DFT results

With DFT (r2SCAN), we obtain for hexagonal Zr3Pd2NiAl3 (P-62m) (uniaxial strain ε = +1% along [11-20]) a mean lateral strain ε_lat of -0.336 %.

With hybrid DFT (HSE06), we obtain for trigonal Ca2H3Br (P-3m1) (uniaxial strain ε = -0.8% along [0001]) a mean lateral strain ε_lat of 0.113 %.

With DFT (r2SCAN), we obtain for trigonal Zr6N (P-31m) (uniaxial strain ε = +0.5% along [11-20]) a mean lateral strain ε_lat of -0.133 %.

With DFT-PBEsol, we obtain for μ-Nb6Co7 (uniaxial strain ε = +2% along [0001]) a mean lateral strain ε_lat of -0.560 %.

Calculations on hexagonal Hf4ZnGaN2 (P-6m2) (uniaxial strain ε = +1% along [11-20]) with DFT (r2SCAN) yield a mean lateral strain ε_lat of -0.255 %.

Calculations on Ta2VSnSe8 (P3m1) (-3% uniaxial strain along [11-20]) with r2SCAN+rVV10 yield a mean lateral strain ε_lat of 0.797 %.

Calculations on tetragonal Cs5AuO2Te (P4/mmm) (uniaxial strain ε = -1.5% along [001]) with hybrid DFT (HSE06) yield a mean lateral strain ε_lat of 0.489 %.

Calculations on hexagonal MnNi6Zn (P-6m2) (uniaxial strain ε = -2.4% along [1-100]) with DFT (r2SCAN) yield a mean lateral strain ε_lat of 0.761 %.

With DFT (r2SCAN), we obtain for tetragonal Ti12Cu3Ni (I4/mmm) (uniaxial strain ε = -1% along [110]) a mean lateral strain ε_lat of 0.376 %.

With DFT-PBEsol, we obtain for Sr2FeIr4Ge3 (P-4m2) (-0.75% uniaxial strain along [110]) a mean lateral strain ε_lat of 0.240 %.

With DFT (r2SCAN), we obtain for tetragonal HfZrPt2AlBi (I-4) (uniaxial strain ε = +1% along [001]) a mean lateral strain ε_lat of -0.317 %.

Calculations on BaCu3O4 (Cmmm) (-0.75% uniaxial strain along [100]) with DFT (r2SCAN) (remark: doubtful: the cells may be in different spin or electronic states, so their differences needn't come from the stated change) yield a mean lateral strain ε_lat of 0.399 %.

Calculations on Ba2TlPCl2 (P-6m2) (-0.75% uniaxial strain along [1-100]) with DFT (r2SCAN) yield a mean lateral strain ε_lat of 0.243 %.

With DFT (r2SCAN), we obtain for trigonal ScInAlN3 (P3m1) (uniaxial strain ε = -2.4% along [0001]) a mean lateral strain ε_lat of 0.836 %.

With DFT (r2SCAN), we obtain for Sr3TiAl2O9 (P-3m1) (+1% uniaxial strain along [0001]) a mean lateral strain ε_lat of -0.234 %.

With DFT (r2SCAN), we obtain for delafossite PtCoO2 (uniaxial strain ε = +1.5% along [0001]) a mean lateral strain ε_lat of -0.408 %.

With hybrid DFT (HSE06), we obtain for tetragonal germanium disulfide (I-42d) (uniaxial strain ε = -3% along [001]) a mean lateral strain ε_lat of 1.542 %.

Calculations on Hf4Co2Cu (R-3m) (-2.4% uniaxial strain along [0001]) with DFT (r2SCAN) yield a mean lateral strain ε_lat of 0.834 %.

With DFT-PBEsol, we obtain for tetragonal La2Ni3ZnSb4 (P-4m2) (uniaxial strain ε = -0.5% along [110]) a mean lateral strain ε_lat of 0.184 %.

With hybrid DFT (HSE06), we obtain for rhombohedral SnB2VO6 (R-3) (uniaxial strain ε = -0.8% along [0001]) a mean lateral strain ε_lat of 0.156 %.

With DFT (r2SCAN), we obtain for rhombohedral In4AlP4Sb (R3m) (uniaxial strain ε = -0.5% along [0001]) a mean lateral strain ε_lat of 0.127 %.

Calculations on tetragonal Ba4Zr3S10 (I4/mmm) (uniaxial strain ε = -3% along [110]) with hybrid DFT (HSE06) yield a mean lateral strain ε_lat of 0.913 %.

With DFT-PBEsol, we obtain for O3-lithium chromium oxide (uniaxial strain ε = +0.8% along [0001]) (remark: not the ground state) a mean lateral strain ε_lat of -0.109 %.

Calculations on V2Sn3S6Se4 (P3m1) (+3% uniaxial strain along [11-20]) with r2SCAN+D3(BJ) yield a mean lateral strain ε_lat of -0.979 %.

With DFT (r2SCAN), we obtain for trigonal In2Ga2N3As (P3m1) (uniaxial strain ε = -0.8% along [0001]) a mean lateral strain ε_lat of 0.222 %.

Calculations on Pb5SnSe6 (P-3m1) (+1% uniaxial strain along [0001]) with hybrid DFT (HSE06) yield a mean lateral strain ε_lat of -0.333 %.

With DFT-PBEsol, we obtain for trigonal MnCo3Al2 (P-3m1) (uniaxial strain ε = +3% along [0001]) a mean lateral strain ε_lat of -0.560 %.

With DFT (r2SCAN), we obtain for tetragonal zinc tin antimonide (I-42d) (uniaxial strain ε = +2.4% along [110]) a mean lateral strain ε_lat of -0.588 %.

With DFT (r2SCAN), we obtain for tetragonal CaSc2Pt3 (P4/mmm) (uniaxial strain ε = +1.5% along [001]) a mean lateral strain ε_lat of -0.530 %.

With DFT (r2SCAN), we obtain for InGa4AlN6 (P3) (-1% uniaxial strain along [0001]) a mean lateral strain ε_lat of 0.218 %.

Calculations on rhombohedral YRhH6 (R-3m) (uniaxial strain ε = -1% along [0001]) with hybrid DFT (HSE06) yield a mean lateral strain ε_lat of 0.211 %.

Calculations on WC-type zirconium monotelluride (uniaxial strain ε = +1.2% along [11-20]) with DFT (r2SCAN) yield a mean lateral strain ε_lat of -0.346 %.